DFT results

ZnIn2SnO6 (space group R3) by r2SCAN+rVV10 -> bulk elastic modulus 172 GPa
Al3Th2Si (space group #191) by r2SCAN meta-GGA -> formation enthalpy -0.6 eV per atom